Computed values

When the gas-phase reaction AgCl(PEt3) → AgCl + PEt3 is calculated with ωB97M(2)//PBE0-D3(BJ) (remark: not checked against measurements), the BDE at 298 K is 195.1 kJ/mol.

When the gas-phase reaction Cu(dmae) → Cu + dmae (dmae: 2-dimethylaminoethoxo) is calculated with PBE0-D3(BJ) (remark: not checked against measurements), the BDE at 298 K is 265.9 kJ/mol and the entropy of reaction at 298 K and 1 bar is 142 J/(mol K).

When the gas-phase reaction GaMe2(GeH3) → GaMe2 + GeH3 is calculated with ωB97M-V//PBE0-D3(BJ) (remark: not checked against measurements), the BDE at 298 K is 275.1 kJ/mol, the ΔG_rxn at 298 K and 1 bar is 236 kJ/mol, the ΔG_rxn at 500 K and 1 bar is 208 kJ/mol and the ΔG_rxn at 700 K and 1 bar is 180 kJ/mol.

We ran ωB97M-V//PBE0-D3(BJ) on the gas-phase reaction Hf(NMe2)3(OAc) → Hf(NMe2)3 + OAc (remark: not checked against measurements; the functionals disagree widely) and found that its BDE at 298 K is 579.1 kJ/mol, its ΔG_rxn at 298 K and 1 bar is 522 kJ/mol, its ΔG_rxn at 500 K and 1 bar is 482 kJ/mol and its ΔG_rxn at 700 K and 1 bar is 443 kJ/mol.

We ran ωB97M(2)//PBE0-D3(BJ) on the gas-phase reaction Sn(NMe2) → Sn + NMe2 (remark: not checked against measurements; spin-orbit coupling is treated only roughly) and found that its BDE at 298 K is 239.5 kJ/mol.

We ran r2SCAN-D4//PBE0-D3(BJ) on the gas-phase reaction TaCl5(OH2) → TaCl5 + H2O (remark: not checked against measurements) and found that its BDE at 298 K is 69.5 kJ/mol.

We ran PBE0-D3(BJ) on the gas-phase reaction Sr(tfac)2 → Sr(tfac) + tfac (tfac: trifluoroacetylacetonato) (remark: not checked against measurements) and found that its BDE at 298 K is 499.4 kJ/mol and its entropy of reaction at 298 K and 1 bar is 198 J/(mol K).

We ran ωB97M(2)//PBE0-D3(BJ) on the gas-phase reaction AsMe2Cl → AsMe2 + Cl and found that its BDE at 298 K is 339.2 kJ/mol.

When the gas-phase reaction In(triaz)3 → In(triaz)2 + triaz (triaz: 1,3-diisopropyltriazenido) is calculated with ωB97M-V//PBE0-D3(BJ) (remark: not checked against measurements), the BDE at 298 K is 344.9 kJ/mol, the ΔG_rxn at 298 K and 1 bar is 268 kJ/mol, the ΔG_rxn at 500 K and 1 bar is 213 kJ/mol and the ΔG_rxn at 700 K and 1 bar is 159 kJ/mol.

When the gas-phase reaction B(tBu)3 → B(tBu)2 + tBu is calculated with PBE0-D3(BJ) (remark: not checked against measurements), the BDE at 298 K is 285.5 kJ/mol and the entropy of reaction at 298 K and 1 bar is 238 J/(mol K).

When the gas-phase reaction ZrCl3(OiPr) → ZrCl3 + OiPr is calculated with CCSD(T)//PBE0-D3(BJ) (remark: not checked against measurements), the BDE at 298 K is 504.2 kJ/mol.

When the gas-phase reaction YCl2(NEtMe) → YCl2 + NEtMe is calculated with CCSD(T)//PBE0-D3(BJ) (remark: not checked against measurements), the BDE at 298 K is 375.3 kJ/mol.

When the gas-phase reaction ReO3(NEtMe) → ReO3 + NEtMe is calculated with ωB97M-V//PBE0-D3(BJ) (remark: not checked against measurements), the BDE at 298 K is 340.7 kJ/mol, the ΔG_rxn at 298 K and 1 bar is 285 kJ/mol, the ΔG_rxn at 500 K and 1 bar is 246 kJ/mol and the ΔG_rxn at 700 K and 1 bar is 209 kJ/mol.

When the gas-phase reaction ZrEt4 → ZrEt3 + Et is calculated with PBE0-D3(BJ) (remark: not checked against measurements), the BDE at 298 K is 277.3 kJ/mol and the entropy of reaction at 298 K and 1 bar is 184 J/(mol K).

We ran CCSD(T)//PBE0-D3(BJ) on the gas-phase reaction HfCp(OMe)3 → HfCp(OMe)2 + OMe (remark: not checked against measurements) and found that its BDE at 298 K is 476.0 kJ/mol.

We ran CCSD(T)//PBE0-D3(BJ) on the gas-phase reaction SiH3(NMe2) → SiH2(NMe2) + H and found that its BDE at 298 K is 373.1 kJ/mol.

We ran ωB97M(2)//PBE0-D3(BJ) on the gas-phase reaction In(dmap) → In + dmap (dmap: 1-dimethylamino-2-propoxo) (remark: not checked against measurements; spin-orbit coupling is treated only roughly) and found that its BDE at 298 K is 381.2 kJ/mol.

We ran CCSD(T)//PBE0-D3(BJ) on the gas-phase reaction SnCl4 → SnCl3 + Cl and found that its BDE at 298 K is 346.0 kJ/mol.

When the gas-phase reaction W(NEt2)5 → W(NEt2)4 + NEt2 is calculated with ωB97M-V//PBE0-D3(BJ) (remark: not checked against measurements), the BDE at 298 K is 161.6 kJ/mol, the ΔG_rxn at 298 K and 1 bar is 87 kJ/mol, the ΔG_rxn at 500 K and 1 bar is 41 kJ/mol and the ΔG_rxn at 700 K and 1 bar is -4 kJ/mol.

When the gas-phase reaction GeMe2Cl2 → GeMeCl2 + Me is calculated with ωB97M(2)//PBE0-D3(BJ), the BDE at 298 K is 340.4 kJ/mol.

When the gas-phase reaction MgCp(OMe) → MgCp + OMe is calculated with ωB97M(2)//PBE0-D3(BJ) (remark: not checked against measurements), the BDE at 298 K is 382.0 kJ/mol.

When the gas-phase reaction Ta(NMe2)3 → Ta(NMe2)2 + NMe2 is calculated with ωB97M-V//PBE0-D3(BJ) (remark: not checked against measurements), the BDE at 298 K is 354.6 kJ/mol, the ΔG_rxn at 298 K and 1 bar is 299 kJ/mol, the ΔG_rxn at 500 K and 1 bar is 260 kJ/mol and the ΔG_rxn at 700 K and 1 bar is 221 kJ/mol.

When the gas-phase reaction CuCp(SMe2) → CuCp + Me2S is calculated with ωB97M(2)//PBE0-D3(BJ) (remark: this method missed its lab check), the BDE at 298 K is 181.9 kJ/mol.

We ran PBE0-D3(BJ) on the gas-phase reaction ScCl2(NHtBu) → ScCl2 + NHtBu (remark: not checked against measurements) and found that its BDE at 298 K is 391.1 kJ/mol and its entropy of reaction at 298 K and 1 bar is 182 J/(mol K).

We ran CCSD(T)//PBE0-D3(BJ) on the gas-phase reaction GeCl3(iPr-amd) → GeCl3 + iPr-amd (iPr-amd: N,N'-diisopropylacetamidinato) (remark: not checked against measurements) and found that its BDE at 298 K is 332.2 kJ/mol.

When the gas-phase reaction MnI(CO)5 → MnI(CO)4 + CO is calculated with ωB97M(2)//PBE0-D3(BJ) (remark: this method missed its lab check), the BDE at 298 K is 148.8 kJ/mol.

When the gas-phase reaction CoCl2(CO) → CoCl2 + CO is calculated with ωB97M-V//PBE0-D3(BJ) (remark: this method missed its lab check; a ground state's spin is unsure), the BDE at 298 K is 29.6 kJ/mol, the ΔG_rxn at 298 K and 1 bar is -4 kJ/mol, the ΔG_rxn at 500 K and 1 bar is -28 kJ/mol and the ΔG_rxn at 700 K and 1 bar is -52 kJ/mol.

When the gas-phase reaction MnCp2 → MnCp + Cp is calculated with ωB97M-V//PBE0-D3(BJ) (remark: not checked against measurements; a ground state's spin is unsure), the BDE at 298 K is 306.0 kJ/mol, the ΔG_rxn at 298 K and 1 bar is 260 kJ/mol, the ΔG_rxn at 500 K and 1 bar is 226 kJ/mol and the ΔG_rxn at 700 K and 1 bar is 192 kJ/mol.

We ran r2SCAN-D4//PBE0-D3(BJ) on the gas-phase reaction WCl5(SMe2) → WCl5 + Me2S (remark: this method missed its lab check; spin-orbit coupling is treated only roughly) and found that its BDE at 298 K is 91.8 kJ/mol.

When the gas-phase reaction ScCl3(PH3) → ScCl3 + PH3 is calculated with CCSD(T)//PBE0-D3(BJ) (remark: not checked against measurements), the BDE at 298 K is 93.1 kJ/mol.

When the gas-phase reaction ReI5 → ReI4 + I is calculated with ωB97M(2)//PBE0-D3(BJ) (remark: a ground state's spin is unsure), the BDE at 298 K is 146.6 kJ/mol.

When the gas-phase reaction Zr(NEtMe)(OMe)3 → Zr(NEtMe)(OMe)2 + OMe is calculated with r2SCAN-D4//PBE0-D3(BJ) (remark: not checked against measurements), the BDE at 298 K is 440.9 kJ/mol.